Calculated properties

rVV10 gives 6R-tantalum disulfide (R3m, No. 160) a density of states within about 0.4 eV of the Fermi level of 0.542 states/eV per atom.
revTPSS predicts that V6PdPt (Pm-3, No. 200) (superlattice with a 1 + 1 repeat) has a density of states within about 0.4 eV of the Fermi level of 1.276 states/eV per atom.
PBEsol predicts that Y3PdZn2 (P4/mmm, No. 123) has a volume of 21.4 Å³/atom.
rev-vdW-DF2 predicts that Al2SeSBr2 (Pm, No. 6) has an onset of strong absorption (10 per μm) of 4.094 eV, a reflectance at 589 nm of 16.20 %, a refractive index at 589 nm of 2.348, an extinction coefficient at 589 nm of 0.000, a refractive index at 193 nm of 2.309 and an extinction coefficient at 193 nm of 1.347.